Calculated properties

P2Se [#11], Sb(Se), 1 in 8 by rVV10 (remark: doubtful) -> total spin magnetic moment of the cell 0.410 μB, largest atomic spin magnetic moment 0.079 μB
Sr2MgS3 [#164], Va(Mg)×, 24-atom cell by vdW-DF2 (remark: doubtful: the moment doesn't fit the electron count, so bands are partly filled on this k-mesh) -> total spin magnetic moment of the cell 1.705 μB, largest atomic spin magnetic moment 0.156 μB
Ga3AsSb2 [#25], Va(Sb)× (site 2 of 3), 24-atom cell by OFR2 (remark: doubtful) -> total spin magnetic moment of the cell 0.446 μB, largest atomic spin magnetic moment 0.055 μB
K2Ag2TiSe4 [#21], Se(Ag)× (site 2 of 2), 36-atom cell by DFT (LDA) (remark: doubtful) -> total spin magnetic moment of the cell 0.147 μB, largest atomic spin magnetic moment 0.024 μB
In2AlP3 [Pm], neutral P interstitial, 24-atom cell by DFT (LDA) (remark: doubtful) -> total spin magnetic moment of the cell 0.109 μB, largest atomic spin magnetic moment 0.053 μB
TiBi2FeO6 [#146], Va(O)× (4-fold site), 30-atom cell by r2SCAN+rVV10 -> total spin magnetic moment of the cell 12 μB, largest atomic spin magnetic moment 3.473 μB
arsenic trisulfide [#62], Ge(As) (5-fold site), 6.25% Ge by r2SCAN+D3(BJ) -> total spin magnetic moment of the cell 1 μB, largest atomic spin magnetic moment 0.186 μB
Cs2Rb2HgBi2 [#166], Sn(Bi), 1 in 8 by DFT-r2SCAN -> total spin magnetic moment of the cell 1 μB, largest atomic spin magnetic moment 0.221 μB
CaMgSbI, Bi(Ca) in a sheet, 1 in 8 by DFT-PBEsol (remark: doubtful: the moment doesn't fit the electron count, so bands are partly filled on this k-mesh) -> total spin magnetic moment of the cell 0.556 μB, largest atomic spin magnetic moment 0.170 μB
NaCl-type manganese mononitride, Bi(Mn), 1 in 16 by HSEsol (remark: not the ground state; doubtful) -> total spin magnetic moment of the cell 59.93 μB
AgInPtO4 [#74], Ni(Ag), 1 in 4 by DFT-PBEsol (remark: doubtful: the moment doesn't fit the electron count, so bands are partly filled on this k-mesh) -> total spin magnetic moment of the cell 1.167 μB, largest atomic spin magnetic moment 1.199 μB
germanium disulfide [#43], In(Ge) (site 1 of 2), 1 in 12 by DFT-PBEsol (remark: doubtful: the moment doesn't fit the electron count, so bands are partly filled on this k-mesh) -> total spin magnetic moment of the cell 0.899 μB, largest atomic spin magnetic moment 0.083 μB
InAl2BN4 [#111], Va(N)×, 32-atom cell by PBEsol+D3 -> total spin magnetic moment of the cell 0.943 μB, largest atomic spin magnetic moment 0.189 μB
Hf3Zr2S6Se4 [#156], Sc(Zr) (next to 6 S), 1 in 6 by rVV10 (remark: doubtful) -> total spin magnetic moment of the cell 0.129 μB, largest atomic spin magnetic moment 0.013 μB
spinel nickel germanate, Sb(Ni), 1 in 8 by DFT-r2SCAN -> total spin magnetic moment of the cell 13 μB, largest atomic spin magnetic moment 1.652 μB
dipotassium disulfide [#189], N(S) (site 1 of 2), 1 in 18 by DFT-r2SCAN -> total spin magnetic moment of the cell 1 μB, largest atomic spin magnetic moment 0.466 μB